Computed values

GaAl3N2P2 (P3m1), (11-20) surface plane, 5.2 Å thick
functional: HSE
remark: doubtful: it includes the strain energy of another functional's geometry
surface formation energy: 0.77 J/m2

NaTl2AlF6 (Fm-3m), (110) surface plane, 5.9 Å thick
functional: LDA
theoretical lowest direct bandgap: 4.158 eV

Ga6As3P2Sb (Cm)
functional: HSE
formation energy referenced to the Cm phases of Ga6P5Sb and Ga6As5Sb: 16.27 meV/atom

MoCo2Al (Fm-3m), neutral Mo-on-Co antisite, 32-atom cell, from the pure elements
functional: BEEF-vdW
formation energy: 0.43 eV

In5Ga2Sb7 (I-4m2), S atom occupying a Sb lattice site (site 3 of 4), 1 in every 14 substituted
functional: SevenNet-l3i5 (machine-learned potential)
substitutional energy: -0.60 eV

Sc2InN (R-3m), neutral Sc vacancy, 28-atom simulation cell
functional: r²SCAN
mean radial displacement of the defect's first coordination shell (positive outward): 0.184 Å
max. displacement of host atoms: 0.184 Å

La2Zn3Ag5 (C2)
functional: SOGGA
average volume per atom: 20.4 Å³ per atom

Cd3Zn4O7 (Cm)
functional: WC
theoretical energy separation between the highest filled and lowest empty states: 0.149 eV

LiP (P21/c), Na atom occupying a Li lattice site (9-fold site), 1 in every 32 substituted
functional: PET-OMat-S+D3(BJ) (machine-learned potential)
substitutional energy: 0.68 eV

LiSrP (P63/mmc), neutral Sr vacancy, 24-atom cell, from the pure elements
functional: HSE
remark: doubtful: it includes the strain energy of another functional's geometry
formation energy: 5.01 eV

Zr2Ti3NbN6 (Pmm2)
functional: HISS
average DOS within approximately ±0.4 eV of the Fermi level: 0.330 states/eV per atom

MoRh7 (Fm-3m), neutral Mo-on-Rh antisite defect (next to 2 Mo and 10 Rh), 32-atom supercell, Rh-rich conditions
functional: PET-OMAD-S (machine-learned potential)
formation energy: 0.54 eV

BaVS3 (Cmc21), (010) surface, 5.7 Å film
functional: r²SCAN
remark: doubtful: this method may have relaxed the cell to another structure than the given one
total magnetic moment per atom: 0.20 μB/atom

CaLaPdAu (F-43m), (110) surface plane, 12.7 Å thick
functional: WC
theoretical E_gap: 0.00 eV

Zr2MoGe6 (C222)
functional: GGA-PBEsol
remark: without LO-TO splitting
highest Γ-point phonon frequency: 264 cm-1

ZrNbTe4 (C2/m), freestanding sheet, 2-layer
functional: r²SCAN
workfunction: 4.77 eV

LaScTl2Se4 (P2/m), Sn substituting for Sc, 1 in 4
functional: HSE
substitutional energy: 4.18 eV

Mg2InGa (P4/mmm), Zn atom occupying an In lattice site, x_Zn = 12.5%
functional: HSEsol
average DOS within approximately ±0.4 eV of the Fermi level: 0.325 states/eV per atom

Ga6AsP5 (R3)
functional: GGA-PBEsol
strong optical absorption onset E_onset at 10 μm⁻¹: 2.438 eV
power reflection coefficient at 589 nm: 36.06 %
refractive index n (λ = 589 nm): 4.003
extinction coefficient at 589 nm: 0.117
refractive index n (λ = 193 nm): 1.124
extinction coefficient at 193 nm: 2.777

Li2In2STe3 (C2), Si substituting for In, 1 in 8
functional: HSE
theoretical largest energy gap near the Fermi level: 1.732 eV
theoretical energy separation between the highest filled and lowest empty states: 0.000 eV

BaReF6 (R-3m), (11-20) surface plane, 7.5 Å thick
functional: HISS
total magnetic moment per atom: 0.38 μB/atom

IrZnIn2 (P63/mmc), (11-20) surface, 11.1 Å film
functional: HSE12
average DOS within approximately ±0.2 eV of the Fermi level: 0.273 states/eV per atom

Nb3In (Pm-3n), Au atom occupying an In lattice site, x_Au = 12.5%
functional: r²SCAN
cell parameter a: 5.295 Å
⟨d⟩ from the doped site to its 12 NNs: 2.942 Å
per-atom volume change ΔV/V0: -0.821 %

CaYNi2As2 (P63/mmc)
functional: PBEsol+DMFT
largest screened d-shell local moment in the paramagnetic phase: 0.051 μB
maximum equal-time d-shell moment: 0.955 μB

LaIn2BiSe4 (P2/m), neutral In vacancy (site 2 of 2), 32-atom simulation cell
functional: r²SCAN
mean radial displacement of the defect's first coordination shell (positive outward): -0.005 Å
max. displacement of host atoms: 0.258 Å

La2YScO6 (R3)
functional: LAK
enthalpy of formation: -3.80 eV per atom

MoPd12 (Im-3)
functional: TM
average DOS within approximately ±0.4 eV of the Fermi level: 1.197 states/eV per atom

Na4La2TcReN8 (C2)
functional: r2SCAN0
median optical transition energy E_med: 6.790 eV

BaCuCrAs2 (I-4m2), neutral Cr vacancy, 25-atom simulation cell
functional: GGA-PBEsol
average DOS within approximately ±0.4 eV of the Fermi level: 0.474 states/eV per atom
spin polarization near the Fermi level: 74.55 %
total magnetization of the cell: 8.986 μB
maximum atom-resolved spin moment: 2.293 μB

UReB4 (Cmmm), Nb substituting for U, 1 in 4
functional: LDA
average DOS within approximately ±0.4 eV of the Fermi level: 0.651 states/eV per atom

InAl4As3Sb2 (Cm), (010) surface plane, 8.4 Å thick
functional: MS-B86bl
remark: doubtful: it includes the strain energy of another functional's geometry
surface formation energy: 0.55 J/m2

famatinite-type Cu3SbSe4, Sc atom occupying a Sb lattice site, 1 in every 4 substituted
functional: r2SCAN+D3(BJ)-ATM
average DOS within approximately ±0.4 eV of the Fermi level: 0.439 states/eV per atom